Computed values

r²SCAN+rVV10 predicts that the ligand transfer F* + SiCl2(CH3)2 → Cl* + SiFCl(CH3)2, which hands Cl to a top Hf atom (originally bonded to 6 F) on ($\bar{1}$11)-oriented HfF$_{4}$ surface (1.78 nm² cell) has a length of the new Cl-Hf bond in the product of 2.31 Å.